Simulation summary

[DFT-r2SCAN] La3N3Ni2P2 in I4/mmm, tetragonal, neutral point defect Va_{N} (next to 6 La), pure-element reservoirs, 50-atom supercell: defect formation energy = 2.80 eV
[mBEEF] HfTi5C3 in C2/m, neutral C vacancy (site 2 of 4), 36-atom cell, from the pure elements (remark: doubtful: it includes the strain energy of another functional's geometry): defect formation energy = 2.64 eV
[DFT (LDA)] Cu3Ga2Y in Cmmm, orthorhombic, neutral point defect Va_{Y}, pure-element reservoirs, 36-atom supercell (remark: doubtful: it includes the strain energy of another functional's geometry): defect formation energy = 4.17 eV
[DFT-PBEsol] Al4CrHf in Pmma, orthorhombic, neutral point defect Va_{Cr}, pure-element reservoirs, 24-atom supercell: defect formation energy = -0.13 eV
[PET-OMat-S (machine-learned potential)] AlAsIn3P3 in Cm, monoclinic, neutral point defect In_{Al} (next to 3 As and 1 P), pure-element reservoirs, 32-atom supercell: defect formation energy = 0.71 eV
[DFT-HSE06] MgTi2Zr3 in P4/mmm, tetragonal, neutral point defect Va_{Mg}, pure-element reservoirs, 24-atom supercell (remark: doubtful: it includes the strain energy of another functional's geometry): defect formation energy = 1.89 eV
[SevenNet-0 (machine-learned potential)] AlAsGa2P2 in P3m1, trigonal, neutral point defect P_{As} (next to 1 Al and 3 Ga), pure-element reservoirs, 36-atom supercell: defect formation energy = -0.23 eV
[DFT-r2SCAN] N4TaZr4 in I4/m, tetragonal, neutral point defect Va_{Zr}, pure-element reservoirs, 36-atom supercell: defect formation energy = 3.67 eV